First-principles data

| formula | symmetry | method | result |
|---|---|---|---|
| Ag2PdBr6 | #162 | HSE06 | theoretical minimum vertical gap between the valence and conduction bands 0.94 eV |
| TlWSe2Cl | #29 | HSE06 | theoretical minimum vertical gap between the valence and conduction bands 2.02 eV |
| ReCl5 | #20 | HSE06 | theoretical minimum vertical gap between the valence and conduction bands 0.68 eV |
| BiSe2 | C2/m | HSE06+D3 | theoretical minimum vertical gap between the valence and conduction bands 1.59 eV; mass per unit volume 7.30 g/cc; formation energy with respect to competing phases 52 meV/atom |